Computed values

At the DFT-PBE level, orthorhombic TiVO4 (Cmmm, No. 65) (-1% uniaxial strain along [001]) shows a D(E) averaged from about 0.2 eV below to about 0.2 eV above EF of 0.438 states/eV per atom, a spin polarization near the Fermi level of 99.61 % and a largest single-site spin moment (m_max) of 1.081 μB. At the revPBE level, a free-standing 2D crystal of VZrSe4 shows a D(E) averaged from about 0.2 eV below to about 0.2 eV above EF of 0.554 states/eV per atom, a spin polarization near the Fermi level of 82.65 % and a largest single-site spin moment (m_max) of 1.504 μB. At the DFT (LDA) level, TlInSb2 (P4/mmm) shows a D(E) averaged from about 0.2 eV below to about 0.2 eV above EF of 0.479 states/eV per atom and an average Fermi velocity of 8.525 10⁵ m/s. According to DFT-PBE, B2 AlCo (Pm-3m) has a D(E) averaged from about 0.2 eV below to about 0.2 eV above EF of 0.448 states/eV per atom and an average Fermi velocity of 3.079 10⁵ m/s. According to DFT (LDA), cubic Ga4Sb3Bi (P-43m, No. 215) (+1.6% biaxial strain in the (001) plane) has a D(E) averaged from about 0.2 eV below to about 0.2 eV above EF of 0.030 states/eV per atom. At the vdW-DF-C09 level, NiAs-type TiS (-1.5% uniaxial strain along [11-20]) shows a D(E) averaged from about 0.2 eV below to about 0.2 eV above EF of 0.511 states/eV per atom, a strain energy Es of 1.636 meV/atom and an axial stress under uniaxial loading (tensile positive) of -2.678 GPa. According to PBE+rVV10L, rhombohedral CoFe (R-3m, No. 166) has a D(E) averaged from about 0.2 eV below to about 0.2 eV above EF of 1.092 states/eV per atom, an average Fermi velocity of 2.870 10⁵ m/s, a spin polarization near the Fermi level of -66.60 % and a largest single-site spin moment (m_max) of 2.519 μB. In experiments on Fe0.5Co0.5 (alloy), the ordered moment is 2.9 μB (for Fe, neutron diffraction). According to DFT (r2SCAN), La2VCrO6 (P4/mmm) has a D(E) averaged from about 0.2 eV below to about 0.2 eV above EF of 0.230 states/eV per atom, a spin polarization near the Fermi level of 100 % and a largest single-site spin moment (m_max) of 2.734 μB. At the SCAN level, cubic InCo (Pm-3m, No. 221) shows a D(E) averaged from about 0.2 eV below to about 0.2 eV above EF of 0.566 states/eV per atom, an average Fermi velocity of 5.659 10⁵ m/s, a spin polarization near the Fermi level of -30.67 % and a largest single-site spin moment (m_max) of 0.978 μB. According to DFT (LDA), TiN has a D(E) averaged from about 0.2 eV below to about 0.2 eV above EF of 0.394 states/eV per atom, an average Fermi velocity of 7.426 10⁵ m/s, a G_VRH of 209.2 GPa, a Young's modulus (Voigt–Reuss–Hill average) of 515.1 GPa, an elastic stiffness coefficient c11 of 684.6 GPa and an elastic stiffness coefficient c12 of 136.6 GPa. Measurements on it find a shear modulus of 192 GPa (cubic), a Young's modulus of 350 GPa, a C11 of 625 GPa (cubic) and a C12 of 165 GPa (cubic). According to RPBE+SOC, rhombohedral TaNbVC2 (R3m, No. 160) (+1.5% uniaxial strain along [0001]) has a D(E) averaged from about 0.2 eV below to about 0.2 eV above EF of 0.418 states/eV per atom. According to LAK, hexagonal WC (P-6m2) has a D(E) averaged from about 0.2 eV below to about 0.2 eV above EF of 0.117 states/eV per atom. At the DFT-PBEsol level, monoclinic ordered CoNiSi0.5Ge1.5 (Pm, No. 6) (+1.6% biaxial strain in the (001) plane, other dimensions held) shows a D(E) averaged from about 0.2 eV below to about 0.2 eV above EF of 0.391 states/eV per atom and an avg. in-plane stress (+ = tension) of 6.181 GPa. According to PW91, trigonal Ti2VCN2 (P-3m1, No. 164) (+1.6% uniaxial strain along [0001]) (remark: doubtful) has a D(E) averaged from about 0.2 eV below to about 0.2 eV above EF of 0.493 states/eV per atom. According to WC, β1-Cu3Al (Fm-3m, No. 225) has a D(E) averaged from about 0.2 eV below to about 0.2 eV above EF of 0.270 states/eV per atom and an average Fermi velocity of 11.68 10⁵ m/s. According to DFT (r2SCAN), Ti3NiSi4 (Pmm2) (at 4 GPa) has a D(E) averaged from about 0.2 eV below to about 0.2 eV above EF of 0.511 states/eV per atom. At the DFT (r2SCAN) level, orthorhombic ZrWC2 (Pmm2, No. 25) shows a D(E) averaged from about 0.2 eV below to about 0.2 eV above EF of 0.697 states/eV per atom and an average Fermi velocity of 3.059 10⁵ m/s. At the rev-vdW-DF2 level, Ga2SbCl (P-6m2) (at 2 GPa) shows a D(E) averaged from about 0.2 eV below to about 0.2 eV above EF of 0.292 states/eV per atom. At the optB88-vdW level, 1T-PtSe2 (P-3m1) (+0.75% biaxial strain in the (0001) plane) shows a D(E) averaged from about 0.2 eV below to about 0.2 eV above EF of 0.199 states/eV per atom, a strain energy Es of 1.304 meV/atom and an avg. in-plane stress (+ = tension) of 1.171 GPa. At the DFT-PBEsol level, P-Ti3AlC shows a D(E) averaged from about 0.2 eV below to about 0.2 eV above EF of 0.575 states/eV per atom, a Drude plasma energy ħω_p averaged over directions of 3.107 eV and a ρ × λ (directional average) of 15.90 10⁻¹⁶ Ω m². According to SCAN, hexagonal TaMoS2Te2 (P-6m2, No. 187) has a D(E) averaged from about 0.2 eV below to about 0.2 eV above EF of 0.690 states/eV per atom. According to DFT (r2SCAN), C11b NbSi2 (+1% biaxial strain in the (001) plane) has a D(E) averaged from about 0.2 eV below to about 0.2 eV above EF of 0.298 states/eV per atom, an average Fermi velocity of 7.165 10⁵ m/s, a strain energy Es of 2.947 meV/atom and an avg. in-plane stress (+ = tension) of 3.441 GPa. According to rev-vdW-DF2, a free-standing 2D crystal of NbMoS3Se has a D(E) averaged from about 0.2 eV below to about 0.2 eV above EF of 0.477 states/eV per atom. According to DFT-PBE, rhombohedral MgIn (R-3m, No. 166) has a D(E) averaged from about 0.2 eV below to about 0.2 eV above EF of 0.379 states/eV per atom and an average Fermi velocity of 12.10 10⁵ m/s. According to DFT (LDA), Cu2Sb (P4/nmm) (+1.5% biaxial strain in the (001) plane, other dimensions held) has a D(E) averaged from about 0.2 eV below to about 0.2 eV above EF of 0.285 states/eV per atom, a strain energy Es of 5.683 meV/atom and an avg. in-plane stress (+ = tension) of 3.567 GPa. According to DFT-PBE, rhombohedral Sb (+1.2% uniaxial strain along [0001]) (remark: doubtful: the k-mesh, or the interpolation on it, may be too coarse) has a D(E) averaged from about 0.2 eV below to about 0.2 eV above EF of 0.069 states/eV per atom. According to DFT-PBEsol, tetragonal Mg3Na2P2S (P4/mmm, No. 123) (-2.4% biaxial strain in the (001) plane) has a D(E) averaged from about 0.2 eV below to about 0.2 eV above EF of 0.185 states/eV per atom, a strain energy Es of 9.390 meV/atom and an avg. in-plane stress (+ = tension) of -3.368 GPa. According to DFT-PBE, cubic TiLi3 (Pm-3m, No. 221) has a D(E) averaged from about 0.2 eV below to about 0.2 eV above EF of 1.687 states/eV per atom and an average Fermi velocity of 1.284 10⁵ m/s. According to DFT (r2SCAN), hexagonal PtAu (P-6m2, No. 187) has a D(E) averaged from about 0.2 eV below to about 0.2 eV above EF of 0.489 states/eV per atom and an average Fermi velocity of 7.509 10⁵ m/s. At the DFT (r2SCAN) level, monoclinic ordered Ga0.5In0.5Sb (Cm, No. 8) shows a D(E) averaged from about 0.2 eV below to about 0.2 eV above EF of 0.412 states/eV per atom. At the RPBE level, trigonal AsAlN2 (P3m1, No. 156) shows a D(E) averaged from about 0.2 eV below to about 0.2 eV above EF of 0.356 states/eV per atom. At the revPBE level, body-centered cubic Ta (at 3 GPa) shows a D(E) averaged from about 0.2 eV below to about 0.2 eV above EF of 1.345 states/eV per atom and an average Fermi velocity of 5.863 10⁵ m/s.